First-principles data

Within WC+SOC, GaPtMg in P63/mmc is found to have a density of states within about 0.4 eV of the Fermi level of 0.315 states/eV per atom.
Zr6CN2 in P-31m was studied in HLE17, where its density of states within about 0.4 eV of the Fermi level equals 0.881 states/eV per atom.
Within DFT (LDA), Y3Sc3Zn2N2 in R-3m (2 + 2 superlattice) is found to have a calculated band gap of 0.00 eV.
Within DFT (r2SCAN), ordered Fe2In0.5Ga0.5 in P-3m1 (1 + 1 superlattice) is found to have a bulk modulus of 143 GPa.
Within DFT (r2SCAN), AgIn3SbAsSe2 in Pmm2 (3 + 3 superlattice) is found to have a density of 5.594 g/cm³, a mean distance to the nearest neighbour of 2.671 Å, a lattice constant a of 4.399 Å, a lattice constant b of 13.21 Å, a lattice constant c of 12.37 Å and a mean distance from Sb to its 4 nearest neighbours of 2.792 Å.
Within DFT (r2SCAN), ordered Sr0.5Ca0.5Mg2InO in P4/mmm (2 + 2 superlattice) is found to have a calculated band gap of 0.00 eV.
Within hybrid DFT (HSE06), Ir2Ti in C2/m is found to have a calculated band gap of 0.00 eV.
Within BEEF-vdW, ZrNb2Mn in P4/mmm is found to have a density of states within about 0.4 eV of the Fermi level of 0.971 states/eV per atom.
Within PET-OMat-S (machine-learned potential), ordered Mo0.5W0.5Al5 in P321 (2 + 2 superlattice) is found to have a shear modulus (Hill average) of 100.9 GPa, a Young's modulus (Hill average) of 244.9 GPa, a Poisson's ratio (Hill average) of 0.214, a longitudinal speed of sound in a polycrystal of 7.487 km/s, a transverse speed of sound in a polycrystal of 4.517 km/s and an elastic Debye temperature of 597.9 K.
GaAlS2Te in Imm2 (1 + 1 superlattice) was studied in hybrid DFT (HSE06) (remark: doubtful: two programs disagree under PBEsol), where its volume equals 25.9 Å³ per atom.
NiCo4 in Immm was studied in MACE-MPA-0 (machine-learned potential), where its energy of formation equals 0.01 eV per atom.
Within hybrid DFT (HSE06), Ga2NiCo in P4/mmm (3 + 3 superlattice) is found to have a calculated band gap of 0.00 eV.